First-principles data

1. reaction Mo(N(CH3)2)4* → Mo(N(CH3)2)3* + N(CH3)2* on Mo/N-terminated β-Mo2N(001): rev-vdW-DF2 Mo-N bond length in the transition state (breaking bond) 2.69 Å, abs(ν_imag) at the TS, rigid slab 61 cm^-1, total net Bader charge of the adsorbed species in the TS geometry -0.87 e, ΔE_ZPE‡ for the forward reaction -0.04 eV
2. reaction Mo(N(CH3)2)* + H* → Mo* + HN(CH3)2* on Si-terminated hexagonal MoSi2(10-11): rev-vdW-DF2 (remark: the saddle is only one stage's, and another may be higher; DFT didn't follow the whole path) Mo-N bond length in the transition state (breaking bond) 2.08 Å, d_TS(N-H), forming bond 1.66 Å, abs(ν_imag) at the TS, rigid slab 745 cm^-1, total net Bader charge of the adsorbed species in the TS geometry -0.02 e, ΔE_ZPE‡ for the forward reaction -0.06 eV
3. reaction Mo((CH3)3CN)2(CH3NCH2)(N(CH3)2)* → Mo((CH3)3CN)2(N(CH3)2)* + CH3NCH2* on Mo(321): rev-vdW-DF2 Mo-N bond length in the transition state (breaking bond) 2.81 Å, abs(ν_imag) at the TS, rigid slab 102 cm^-1, total net Bader charge of the adsorbed species in the TS geometry -1.96 e, ΔE_ZPE‡ for the forward reaction -0.01 eV